DFT results

Th<sub>2</sub>Sb<sub>3</sub>Se (#99) by r2SCAN+rVV10 -> elongation ratio of the Wulff shape 1, particle flatness (Wulff model) 1.09, area fraction of the dominant facet family in the Wulff shape 53 %, Wulff-shape surface energy Σγ_hkl A<sub>hkl</sub>/ΣA_hkl 0.885 J/m2, E<sub>f</sub> of a 5 nm nanoparticle -1.018 eV/atom, equilibrium morphology sphericity 0.91
MgB<sub>7</sub> (#74) by r2SCAN+rVV10 -> elongation ratio of the Wulff shape 1.012, particle flatness (Wulff model) 1.2, Wulff-shape surface energy Σγ_hkl A<sub>hkl</sub>/ΣA_hkl 2.75 J/m2, E<sub>f</sub> of a 5 nm nanoparticle 0.012 eV/atom